Computed values

crystal	space group	system	functional	remark	CBM effective mass [m0]
Ge$_{2}$Si	I$\bar{4}$m2, no. 119	biaxial ε$_{∥}$ = -1%, (110) plane	LDA	doubtful: the gap is so narrow that the bands may be inverted	0.26
MgAl$_{2}$SiO$_{6}$	P$\bar{3}$m1, no. 164	biaxial ε$_{∥}$ = -3%, (0001) plane	LDA (VWN)	-	0.48
CsCu$_{2}$Cl$_{3}$	Cmcm, no. 63	-	PBE	-	0.44
PbNb$_{2}$O$_{6}$	R3, no. 146	-	PBEsol	doubtful	6.05
Li$_{2}$NbBiO$_{6}$	R$\bar{3}$, no. 148	+1.5% strain applied along the [0001] axis	PBEsol	-	0.73
HfSiC$_{2}$	R3m, no. 160	biaxial ε$_{∥}$ = +3%, (0001) plane	PBEsol	doubtful	0.88
InGa$_{2}$PAs$_{2}$	Imm2, no. 44	-	rSCAN	-	0.06
AsI3	R-3	at 2 GPa	r2SCAN	-	0.44
NaLaZr$_{2}$O$_{6}$	Amm2, no. 38	-	PBE	doubtful	0.80
Zn2NCl	P3m1	-	rSCAN	doubtful: the gap is so narrow that the bands may be inverted	0.09
ordered Ge$_{0.5}$Si$_{0.5}$O$_{2}$	C222$_{1}$, no. 20	+2% [001] uniaxial strain, lateral dimensions fixed	PBEsol	-	0.53
ordered CdS$_{0.75}$Se$_{0.25}$	R3m, no. 160	-	PBE+D3(BJ)	-	0.09
BaSrTi$_{2}$O$_{6}$	Pm, no. 6	biaxial ε$_{∥}$ = +0.8%, (100) plane	PBEsol	-	0.60
Li$_{6}$NbAsO$_{8}$	P2, no. 3	+2% strain applied along the [010] axis	vdW-DF-C09	-	1.32
ordered AlP$_{0.875}$As$_{0.125}$	Pmm2, no. 25	-	PBEsol	doubtful	0.31
ScAlSi$_{2}$O$_{7}$	C2, no. 5	-	PBE	-	1.72
CuInHfTiO$_{6}$	R3, no. 146	-	PBE	doubtful	1.94
B$_{2}$NP	P$\bar{6}$m2, no. 187	at 4.5 gigapascals	r2SCAN+rVV10	-	0.11
Sc2Al3B3N8	Pm	-	r2SCAN	doubtful	1.45
CaBaHf2O6	Amm2	-	PBE	-	0.64
LiLu4AlSe8	F-43m	+2.4% biaxial strain in the (110) plane	PBEsol	-	0.25
BiNbO4	Cmmm	-	PBE+rVV10L	-	0.51
BiNaF2I2	P4mm, tetragonal	-	PBE	-	0.32
MnBiSbTe4	-	sheet	PBE	-	0.10